B3 AlP | DFT (PBEsol) | computed band gap 1.45 eV [lab value: band gap 2.45 eV (300 K)]
orthorhombic YAt3 (space group Cmcm, No. 63) | DD-r2SCANH | computed band gap 2.38 eV
AgPd3Al3 (space group Imm2) | DFT (PBEsol) | computed band gap 0.00 eV
tetragonal ordered MgS0.8Te0.2 (space group I-4m2, No. 119) | DFT (r2SCAN) | computed band gap 2.25 eV
orthorhombic AlCsSeS (space group Ama2, No. 40), uniaxial [001] strain of +1%, laterally clamped | hybrid DFT (HSE06) | computed band gap 3.88 eV
cubic Al-Ru-Cu compound Al2RuCu (space group Fm-3m, No. 225), at the lattice parameters of Ti2RuCu | r2SCAN+rVV10 | computed band gap 0.00 eV
tetragonal sodium indium gallium selenide Na2InGaSe4 (space group I-4, No. 82) | DSH | computed band gap 3.34 eV
hexagonal YSH (space group P-6m2, No. 187), -1.6% isotropic strain within the (11-20) plane | AM05 | computed band gap 1.31 eV
monoclinic Mg4Sr4SiGe3 (space group Pm, No. 6) | DFT (PBEsol) | computed band gap 0.00 eV
rhombohedral lead cadmium selenide PbCdSe2 (space group R3m, No. 160), at the lattice parameters of PbHgSe2 | rVV10 | computed band gap 0.81 eV
monoclinic CaC2N2Se2 (space group C2/c, No. 15) | evGW0@r2SCAN | computed band gap 5.60 eV
tetragonal SrPt2SiAl (space group I-4m2, No. 119) | LAK | computed band gap 0.00 eV
tetragonal ordered Mg0.5Cd0.5Se (space group P-4m2, No. 115) | hybrid DFT (HSE06) | computed band gap 2.47 eV
tetragonal CaBaH2N2 (space group I41md, No. 109) | hybrid DFT (HSE06) | computed band gap 2.54 eV
monoclinic KHI2 (space group C2/c, No. 15) | DD-RSH-CAM | computed band gap 6.10 eV
rhombohedral ordered HgSe0.75Te0.25 (space group R-3m, No. 166) | DFT (PBEsol) | computed band gap 0.00 eV